Formula & Space group & Case & Method & Work function [eV] \\
\hline
Fe₅CoGa₂(1 1 2) surface & P4̄m2 & - & r2SCAN meta-GGA & 4.69 \\
Ta₅Ge₃(1 0 1) surface & I4/mcm & - & r2SCAN meta-GGA & 4.22 \\
ScFeCo2 & R-3m & (11-26) surface & r2SCAN meta-GGA & 3.96 \\
TiPt2Cu & I4/mmm & (001) surface & r2SCAN meta-GGA & 4.60 \\
TaPd₅(1 5 1) surface & Cmmm & - & r2SCAN meta-GGA & 4.70 \\
Ho₂Au₂In(2 0 1) surface & P4/mbm & - & r2SCAN meta-GGA & 3.54 \\
Ti2AlN & P63/mmc & (10-10) surface & r²SCAN+rVV10 & 4.02 \\
Nb₆RhAu(3 2 1) surface & Pm3̄ & - & r2SCAN meta-GGA & 3.92 \\
Tl3Te2 & P-3m1 & (10-10) surface & r2SCAN meta-GGA & 3.95 \\
Sn4SbTe3 & I4/mmm & (105) surface & r²SCAN+rVV10 & 4.40 \\
MgNiIn(1 3 3) surface & Fddd & spin-restricted & r2SCAN meta-GGA & 4.05 \\
Cu₃Au₄In(0 0 1) surface & I4/mmm & - & r2SCAN meta-GGA & 4.32 \\
Fe₂Rh(0 2 1) surface & Cmcm & - & r2SCAN meta-GGA & 3.95 \\
Na₃Pd(3 3 1) surface & Fm3̄m & - & r2SCAN meta-GGA & 2.59 \\
MnFeGa₂(1 1 1) surface & I4/mmm & - & r2SCAN meta-GGA & 4.31 \\
Ni₅Al₆(0001) surface & P3̄m1 & spin-restricted & r2SCAN meta-GGA & 4.42 \\
Ta2Ga & I4/mcm & (101) surface & r2SCAN meta-GGA & 4.08 \\
ReSi(1 1 0) surface & P4/nmm & - & r2SCAN meta-GGA & 4.77 \\
Sc₆Mg₂N(1 1 1) surface & Fm3̄m & - & r2SCAN meta-GGA & 4.02 \\
LaPdAg₂(1 1 2) surface & I4/mmm & - & r2SCAN meta-GGA & 3.45 \\
HfTi₂C(1 3 0) surface & Cmmm & - & r2SCAN meta-GGA & 4.24 \\
Sc3SiTe2 & P-3m1 & (01-12) surface & r²SCAN+rVV10 & 3.64 \\
HfTiInN(101̄1) surface & P3̄m1 & - & r2SCAN meta-GGA & 3.92 \\
Sc2PdAl & P4/mmm & (103) surface & r2SCAN meta-GGA & 3.60 \\
ScFe₄Si₂(1 2 1) surface & Pnnm & - & r2SCAN meta-GGA & 4.24 \\
Ni₄Pb₃Sn(1 0 3) surface & Pmmn & spin-restricted & r2SCAN meta-GGA & 4.29 \\
NiAlGe & F-43m & (100) surface, no spin & r²SCAN+rVV10 & 4.32 \\
Y₂Pt₃Cu(011̄2) surface & R3̄m & - & r2SCAN meta-GGA & 3.67 \\
FeGa₄Al(0 0 1) surface & I4/mcm & - & r2SCAN meta-GGA & 4.18 \\
HfNb₂C₃(0 0 1) surface & Immm & - & r2SCAN meta-GGA & 3.44 \\
YPd₂Si₂(1 1 2) surface & I4/mmm & - & r²SCAN+rVV10 & 4.41 \\
YPd2Sn & Fm-3m & (111) surface & r2SCAN meta-GGA & 4.49 \\